First-principles data

Task: estimate the r²SCAN shifted to the HSE06 gap result for Sc2S3 [C2/m].
Answer: computed absorption threshold measured from the band-gap energy 0.97 eV, photon energy at which the direct absorption coefficient reaches 10 μm⁻¹ 3.17 eV, direct absorption coefficient at 589 nm 0.00 per μm and ideal PCE at 0.5 μm absorber thickness (direct transitions only) 5.1 %

Task: estimate the r²SCAN shifted to the HSE06 gap result for hexagonal V3AsTe3 [P6_3/m].
Answer: computed absorption threshold measured from the band-gap energy 0.11 eV, photon energy at which the direct absorption coefficient reaches 10 μm⁻¹ 0.52 eV, direct absorption coefficient at 589 nm 40 per μm and ideal PCE at 0.5 μm absorber thickness (direct transitions only) 0.8 %

Task: estimate the r²SCAN+rVV10 shifted to the HSE06 gap result for Ba2GeSe5 [P21/c].
Answer: computed absorption threshold measured from the band-gap energy 0.21 eV, photon energy at which the direct absorption coefficient reaches 10 μm⁻¹ 2.48 eV, direct absorption coefficient at 589 nm 0.00 per μm and ideal PCE at 0.5 μm absorber thickness (direct transitions only) 15.8 %

Task: estimate the r²SCAN+rVV10 shifted to the HSE06 gap result for Pb2Pt3O8 [C2/m].
Answer: computed absorption threshold measured from the band-gap energy 0.37 eV, photon energy at which the direct absorption coefficient reaches 10 μm⁻¹ 2.48 eV, direct absorption coefficient at 589 nm 0.00 per μm and ideal PCE at 0.5 μm absorber thickness (direct transitions only) 11.6 %

Q: What does r²SCAN+U shifted to the HSE06 gap give for monoclinic Ba3CrTi2O9 (barium chromium titanium oxide) [C2/m]?
A: The computed absorption threshold measured from the band-gap energy is 0.46 eV, the photon energy at which the direct absorption coefficient reaches 10 μm⁻¹ is 3.26 eV, the direct absorption coefficient at 589 nm is 0.11 per μm and the ideal PCE at 0.5 μm absorber thickness (direct transitions only) is 14.6 %.

Q: What does r²SCAN shifted to the HSE06 gap give for trigonal LaScIrO6 (lanthanum scandium iridium oxide) [P-31c]?
A: The computed absorption threshold measured from the band-gap energy is 0.19 eV, the photon energy at which the direct absorption coefficient reaches 10 μm⁻¹ is 2.30 eV, the direct absorption coefficient at 589 nm is 0.047 per μm and the ideal PCE at 0.5 μm absorber thickness (direct transitions only) is 17.1 %.

Q: What does r²SCAN+rVV10 shifted to the HSE06 gap give for InTe [R-3m]?
A: The computed absorption threshold measured from the band-gap energy is 0.24 eV, the photon energy at which the direct absorption coefficient reaches 10 μm⁻¹ is 2.42 eV, the direct absorption coefficient at 589 nm is 3.2 per μm and the ideal PCE at 0.5 μm absorber thickness (direct transitions only) is 23.8 %.

Task: estimate the r²SCAN+rVV10 shifted to the HSE06 gap result for tetragonal Tl5Te2Br [I4/mcm].
Answer: computed absorption threshold measured from the band-gap energy 0.94 eV, photon energy at which the direct absorption coefficient reaches 10 μm⁻¹ 1.77 eV, direct absorption coefficient at 589 nm 19 per μm and ideal PCE at 0.5 μm absorber thickness (direct transitions only) 3.1 %

Task: estimate the r²SCAN+rVV10 shifted to the HSE06 gap result for rhombohedral K3La3CeS8 (potassium lanthanum cerium sulfide) [R-3m].
Answer: computed absorption threshold measured from the band-gap energy 0.18 eV, photon energy at which the direct absorption coefficient reaches 10 μm⁻¹ 2.98 eV, direct absorption coefficient at 589 nm 0.00 per μm and ideal PCE at 0.5 μm absorber thickness (direct transitions only) 6.2 %

Q: What does r²SCAN+rVV10 shifted to the HSE06 gap give for BaAg2GeSe2S2 [C2]?
A: The computed absorption threshold measured from the band-gap energy is 1.27 eV, the photon energy at which the direct absorption coefficient reaches 10 μm⁻¹ is 2.98 eV, the direct absorption coefficient at 589 nm is 0.063 per μm and the ideal PCE at 0.5 μm absorber thickness (direct transitions only) is 5.7 %.

Task: estimate the r²SCAN shifted to the HSE06 gap result for monoclinic Ca2LaAgS4 (calcium lanthanum silver sulfide) [P2/m].
Answer: computed absorption threshold measured from the band-gap energy 1.14 eV, photon energy at which the direct absorption coefficient reaches 10 μm⁻¹ 3.75 eV, direct absorption coefficient at 589 nm 0.00 per μm and ideal PCE at 0.5 μm absorber thickness (direct transitions only) 2.6 %

Q: What does r²SCAN+rVV10 shifted to the HSE06 gap give for monoclinic Sr3Ce2ZrAs6 (strontium cerium zirconium arsenide) [C2/m]?
A: The computed absorption threshold measured from the band-gap energy is 0.59 eV, the photon energy at which the direct absorption coefficient reaches 10 μm⁻¹ is 1.34 eV, the direct absorption coefficient at 589 nm is 46 per μm and the ideal PCE at 0.5 μm absorber thickness (direct transitions only) is 13.3 %.